Computed values

We ran PBEsol on a neutral Ir vacancy in Ta2NbIr (P42/mmc) (32-atom cell) and found that its DOS near EF (about ±0.4 eV) is 0.746 states/eV per atom.